Within ωB97X-D3(BJ), the reactant complex of the gas-phase protolysis RhF6 + CH3CH(CH3)OH → Rh(CH3CH(CH3)O)F5 + HF (quartet) is found to have a scissile Rh–F bond distance of 2.02 Å, a Rh–F Mayer BO (bond cleaved in the reaction) of 0.41, a scissile H–O bond distance of 1.22 Å, a H–O Mayer BO (bond cleaved in the reaction) of 0.50, a d(Rh–O) for the bond formed by the reaction of 3.70 Å and a Mayer bond order (MBO) of the Rh–O bond created during the reaction of 0.00.